First-principles data

We ran DFT (r2SCAN) on tetragonal Ba$_{2}$Au$_{4}$In$_{3}$Ge in No. 115 and found that its interband part of Im ε(ω) at a photon energy of 3 eV is 5.9 and its interband part of Im ε(ω) at a photon energy of 5 eV is 6.3.
When monoclinic Rb$_{2}$Cu$_{3}$F$_{8}$ in No. 12 is calculated with r²SCAN+U, the NN Cu–F separation is 1.89 Å and the NN Rb–F separation is 2.69 Å.